Simulation summary

Compound  Symmetry  Case  Theory  Magnetic-ion contribution to the states at the poorer edge of the DMFT gap (0 if there is no gap or a wide band sets it) [%]
1T-vanadium disulfide  -  double counting: fixed, bands: r2scan, kelvin: 600  r²SCAN+DMFT at 600 K with a fixed double counting  0.00
cubic WMo$_3$  Fm$\bar{3}$m  -  r²SCAN+DMFT at 600 K with a fixed double counting  0.00
trigonal Co$_3$Ni$_3$C  P$\bar{3}$1m  -  PBEsol+DMFT at 600 K with a fixed double counting  0.00
Ti7MnAl24  P4/mmm  -  PBEsol+DMFT at 600 K with a fixed double counting  0.00